Computed values

crystal, theory, interatomic distance between the central cadmium atom and the carbon atom of the ligand [Å], intrinsic atomic orbital partial charge on the central cadmium [e], QTAIM atomic charge q(Cd) at the central atom [e]
gaseous CdMe2, PBE0-D3(BJ), 2.111, 1.11, 0.73